DFT results

Q: What does rev-vdW-DF2 give for Hf2ZrSTe4Se (space group Cm)?
A: The calculated E_gap is 0.00 eV.

Task: estimate the LDA result for the (0001) surface of D019 Mg0.25Cd0.75 (7.5 Å thick film) (remark: doubtful: it includes the strain energy of another functional's geometry).
Answer: surface energy γ 0.71 J m-2

Q: What does GFN1-xTB (tight binding) give for TaNbW2SeS7 (space group Pm)?
A: The volume per atom is 17.0 Å³/atom.

Q: What does RPBE give for the (110) surface of IrO2 (space group P42/mnm) (9.6 Å film)?
A: The vacuum work function is 5.96 eV.